Simulation summary

bare NiSi(010), in the setting Pnma, whose b is the shortest axis, Br atom (bonded to Si; one of 3 alike) of intact adsorbed SiBr4, coverage 0.89 per nm² by r²SCAN on r²SCAN+rVV10 geometries (remark: the thin slab distorts; the surface is metastable, as it has a lower form; at best metastable, as a reacted form is lower) → Bader charge of Br (ground state) -0.64 e, range of the initial-state Br 3d5/2 shifts over the like atoms (highest less lowest) 0.18 eV
hydroxylated monoclinic HfO2(-111), with 2.3 terminal OH and 2.3 bridging OH per nm², Br atom (in Br2HHfO; bonded to Hf, and to Hf of the surface; one of 2 alike) of the adsorbed product of the step O-HfBr3* + H2O → O-HfBr2(OH)* + HBr (earlier: HfBr4 binds at O-H and loses Br as HBr), coverage 0.76 per nm² by r²SCAN on r²SCAN+rVV10 geometries (remark: the product may have lower forms) → Bader charge of Br (ground state) -0.68 e, Bader charge of Br (with the core hole, counting its charge) 0.06 e, adsorbate's gain of Bader electrons with the core hole (which overstates the charge transfer) 0.23, range of the initial-state Br 3d5/2 shifts over the like atoms (highest less lowest) 0.11 eV
a-Al2O3 (7.2 OH/nm²), Br atom (bonded to Hf; one of 3 alike) of intact adsorbed HfBr4, coverage 0.90 per nm² by r²SCAN on r²SCAN+rVV10 geometries (remark: one small patch, and a learned potential made the glass; the surface is metastable, as it has a lower form; a bond of the surface opens) → Bader charge of Br (ground state) -0.58 e, Bader charge of Br (with the core hole, counting its charge) 0.11 e, adsorbate's gain of Bader electrons with the core hole (which overstates the charge transfer) 0.18, range of the initial-state Br 3d5/2 shifts over the like atoms (highest less lowest) 0.58 eV
clean (0001) surface of ruthenium, Br atom (bonded to 3 Ru of the surface; one of 3 alike) of reacted SiBr4 (split into BrSi (on Ru) and 3 × Br (on Ru)), coverage 0.99 per nm² by r²SCAN on r²SCAN+rVV10 geometries (remark: other products may be lower) → Bader charge of Br (ground state) -0.34 e, Bader charge of Br (with the core hole, counting its charge) 0.04 e, adsorbate's gain of Bader electrons with the core hole (which overstates the charge transfer) 0.69
gaseous gallium tribromide (GaBr3), Br atom (bonded to Ga; one of 3 alike), isolated molecule by r²SCAN on r²SCAN+rVV10 geometries → Bader charge of Br (ground state) -0.44 e, Bader charge of Br (with the core hole, counting its charge) 0.21 e
bare NiAl(110), Br atom (bonded to Al and 2 Ni of the surface; one of 2 alike) of reacted Br2 (split into 2 × Br (on Al and Ni)), coverage 1.08 per nm² by r²SCAN on r²SCAN+rVV10 geometries (remark: other products may be lower) → Bader charge of Br (ground state) -0.60 e, Bader charge of Br (with the core hole, counting its charge) -0.09 e, adsorbate's gain of Bader electrons with the core hole (which overstates the charge transfer) 0.51
bare RuAl(110), Br atom (bonded to 2 Ru and Al of the surface) of reacted HBr (split into Br (on Al and Ru) and H (on Ru)), coverage 1.00 per nm² by r²SCAN on r²SCAN+rVV10 geometries (remark: other products may be lower) → Bader charge of Br (ground state) -0.48 e, Bader charge of Br (with the core hole, counting its charge) -0.03 e, adsorbate's gain of Bader electrons with the core hole (which overstates the charge transfer) 0.55
clean (111) surface of copper, Br atom (bonded to Al, and to 2 Cu of the surface) of intact adsorbed AlBr3, coverage 1.14 per nm² by r²SCAN on r²SCAN+rVV10 geometries → Bader charge of Br (ground state) -0.64 e, Bader charge of Br (with the core hole, counting its charge) -0.07 e, adsorbate's gain of Bader electrons with the core hole (which overstates the charge transfer) 0.61
am-SiO2 with a surface concentration of 4.1 Si-CH3 moieties per nm², Br atom (bonded to Hf; one of 4 alike) of intact adsorbed HfBr4, coverage 0.69 per nm² by r²SCAN on r²SCAN+rVV10 geometries (remark: one small patch, and a learned potential made the glass) → Bader charge of Br (ground state) -0.61 e, Bader charge of Br (with the core hole, counting its charge) 0.09 e, adsorbate's gain of Bader electrons with the core hole (which overstates the charge transfer) 0.09, range of the initial-state Br 3d5/2 shifts over the like atoms (highest less lowest) 0.46 eV
clean (111) surface of rhodium, Br atom (in BrSi; bonded to Si) of reacted SiBr4 (split into BrSi (on Rh) and 3 × Br (on Rh)), coverage 1.01 per nm² by r²SCAN on r²SCAN+rVV10 geometries (remark: other products may be lower) → Bader charge of Br (ground state) -0.66 e, Bader charge of Br (with the core hole, counting its charge) -0.04 e, adsorbate's gain of Bader electrons with the core hole (which overstates the charge transfer) 0.97
Si(100)-(2×1) with every dimer capped by one OH and one H, the OH groups aligned on one side of the row, Br atom (in HBr; bonded to H; accepting an H bond from O) of reacted HBr (split into Br (with no bond to the surface) and H (on O)), coverage 0.85 per nm² by r²SCAN on r²SCAN+rVV10 geometries (remark: other products may be lower) → Bader charge of Br (ground state) -0.63 e, Bader charge of Br (with the core hole, counting its charge) 0.10 e, adsorbate's gain of Bader electrons with the core hole (which overstates the charge transfer) 0.23
TaN(100) (cubic, clean, distorted), Br atom (bonded to Ta of the surface) of reacted HBr (split into Br (on Ta) and H (on Ta)), coverage 0.65 per nm² by r²SCAN on r²SCAN+rVV10 geometries (remark: the thin slab distorts; the surface is metastable, as it has a lower form; other products may be lower) → Bader charge of Br (ground state) -0.63 e, Bader charge of Br (with the core hole, counting its charge) 0.01 e, adsorbate's gain of Bader electrons with the core hole (which overstates the charge transfer) 0.36